{"compound": "HfZr2Si(101) surface", "space_group": "P4_2/n", "method": "r²SCAN", "surface energy σ [J/m2]": 1.96}
{"compound": "Ni4Zn3Si2", "space_group": "P4/mmm", "method": "r²SCAN", "modulus of elasticity in shear [GPa]": 66, "elastic modulus [GPa]": 174}
{"compound": "LaNiSi2", "space_group": "Cmcm", "method": "DFT-LDA", "bulk modulus K [GPa]": 127}
{"compound": "MgSc2HfTe6", "space_group": "C2/m", "method": "r2SCAN+rVV10", "volume per atom [Å^3/atom]": 29.6}
{"compound": "SrTe2O7", "space_group": "P2/c", "method": "r²SCAN", "surface oxygen vacancy formation energy [eV]": 0.87}
{"compound": "Ni2AlO4", "space_group": "Fd-3m", "method": "r²SCAN", "formation energy per atom [eV/atom]": -1.86}
{"compound": "Ta", "space_group": "Im-3m", "lab value": "density 16600 kg/m³ (at STP), cohesive energy 8.1 eV per atom (bcc)", "method": "r²SCAN", "ρ [g/cm³]": 16.65, "energy above the convex hull of competing phases [meV/atom]": 9, "E_coh per atom [eV/atom]": 7.96, "electronic density of states at the Fermi level N(E_F) [per eV per atom]": 1.23}
{"compound": "Sc6Ni12Pt4Si7", "space_group": "F-43m", "method": "r²SCAN", "volume per atom [Å^3/atom]": 13.6}